MACE-MPA-0 (machine-learned potential) predicts that SrYMg₄Pt₂ [Amm2, no. 38] (-2% strain applied along the [100] axis) has an E_strained − E_unstrained of 1.427 meV/atom and a uniaxial normal stress (compression negative) of -0.992 GPa. DFT-r2SCAN gives AgCd [Pm3̄m, no. 221] (+1.5% equibiaxial strain in (001)) (remark: doubtful) an E_strained − E_unstrained of 1.730 meV/atom. DFT-PBEsol gives yttrium orthovanadate (YVO₄) [I4₁/amd, no. 141] (-1% equibiaxial strain in (100)) an E_strained − E_unstrained of 2.966 meV/atom and a mean in-plane stress (negative in compression) of -3.491 GPa. DFT-PBEsol gives η-AuSn₄ [Ccce, no. 68] (+2.4% strain applied along the [100] axis) (remark: doubtful) an E_strained − E_unstrained of 2.282 meV/atom. DFT-r2SCAN predicts that Ca₂TiSnPN₃ [Pm, no. 6] (-2.4% equibiaxial strain in (001)) has an E_strained − E_unstrained of 12.67 meV/atom and a mean in-plane stress (negative in compression) of -5.628 GPa. SevenNet-l3i5 (machine-learned potential) predicts that PdCuAsO [P4/nmm, no. 129] (-0.75% equibiaxial strain in (001)) has an E_strained − E_unstrained of 1.202 meV/atom and a mean in-plane stress (negative in compression) of -1.517 GPa. rVV10 gives C₈H₉NSe [P1̄, no. 2] (+0.75% equibiaxial strain in (001)) an E_strained − E_unstrained of 0.018 meV/atom and a mean in-plane stress (negative in compression) of 0.048 GPa. rMS-RPBEl predicts that BaTiSe3 [P63/mmc] (+2% uniaxial strain along [0001], other dimensions held) has an E_strained − E_unstrained of 2.296 meV/atom and a uniaxial normal stress (compression negative) of 1.556 GPa. DFT-PBEsol gives Ca₃GeO [Imma, no. 74] (+2% strain applied along the [100] axis) an E_strained − E_unstrained of 2.992 meV/atom and a uniaxial normal stress (compression negative) of 2.312 GPa. DFT-PBEsol predicts that Pb₃Si₃N₈ [P6̄, no. 174] (-0.8% equibiaxial strain in (0001)) has an E_strained − E_unstrained of 1.455 meV/atom and a mean in-plane stress (negative in compression) of -1.942 GPa. DFT-r2SCAN predicts that CsHgTlCl6 [P312] (+1% uniaxial strain along [11-20]) has an E_strained − E_unstrained of 0.079 meV/atom and a uniaxial normal stress (compression negative) of 0.083 GPa. DFT-r2SCAN predicts that kesterite Cu2ZnSnSe4 [I-4] (+2.25% biaxial strain in the (110) plane, other dimensions held) has an E_strained − E_unstrained of 10.09 meV/atom and a mean in-plane stress (negative in compression) of 3.025 GPa. MACE-MPA-0 (machine-learned potential) predicts that La₆Al₂NO [Fm3̄m, no. 225] (-2% equibiaxial strain in (110)) has an E_strained − E_unstrained of 7.907 meV/atom and a mean in-plane stress (negative in compression) of -2.515 GPa. PET-OMAD-S (machine-learned potential) gives Cu3Se2 [R32] (+2.4% biaxial strain in the (0001) plane) an E_strained − E_unstrained of 4.726 meV/atom and a mean in-plane stress (negative in compression) of 1.979 GPa. MACE-MPA-0 (machine-learned potential) predicts that Lu₃ScGe₄ [Cm, no. 8] (+2% (010) biaxial strain, out-of-plane dimension fixed) has an E_strained − E_unstrained of 10.08 meV/atom and a mean in-plane stress (negative in compression) of 3.662 GPa. PET-OMat-S+D3(BJ) (machine-learned potential) predicts that ordered K₀.₆Li₀.₄NbO₃ [P4/mbm, no. 127] (+3% (110) biaxial strain, out-of-plane dimension fixed) has an E_strained − E_unstrained of 26.99 meV/atom and a mean in-plane stress (negative in compression) of 10.26 GPa. r²SCAN+rVV10 gives Mo4Te5S3 [Cm] (+4.5% shear strain between [001] and [010]) an E_strained − E_unstrained of 8.661 meV/atom and a stress in shear of 2.680 GPa. PET-OMat-S (machine-learned potential) gives CoNi₅ [C2/m, no. 12] (+2% (001) biaxial strain, out-of-plane dimension fixed) an E_strained − E_unstrained of 12.15 meV/atom and a mean in-plane stress (negative in compression) of 8.592 GPa. DFT-PBEsol gives Rb2GeClBr5 [I4mm] (+1.6% biaxial strain in the (001) plane) an E_strained − E_unstrained of 0.778 meV/atom and a mean in-plane stress (negative in compression) of 0.263 GPa. rev-vdW-DF2 predicts that S [Pnnm] (+3% biaxial strain in the (001) plane, other dimensions held) has an E_strained − E_unstrained of 2.982 meV/atom and a mean in-plane stress (negative in compression) of 0.635 GPa. EAM (force field) gives Ti4CoCu8Al3 [P4/mmm] (-0.8% biaxial strain in the (001) plane) (remark: doubtful: it relaxed to a cell whose proportions differ from the given one's by over 8%) an E_strained − E_unstrained of 0.160 meV/atom and a mean in-plane stress (negative in compression) of -0.221 GPa. MACE-MPA-0 (machine-learned potential) gives Cs₂Te₃ [Cmc2₁, no. 36] (+2% strain applied along the [100] axis) an E_strained − E_unstrained of 0.701 meV/atom and a uniaxial normal stress (compression negative) of 0.237 GPa. DFT-r2SCAN gives In₅P₂Bi₂Sb [C2, no. 5] (-0.75% equibiaxial strain in (001)) an E_strained − E_unstrained of 0.943 meV/atom and a mean in-plane stress (negative in compression) of -0.640 GPa. SevenNet-l3i5 (machine-learned potential) predicts that hexagonal close-packed lutetium (+1.5% strain applied along the [112̄0] axis) has an E_strained − E_unstrained of 0.748 meV/atom and a uniaxial normal stress (compression negative) of 0.527 GPa.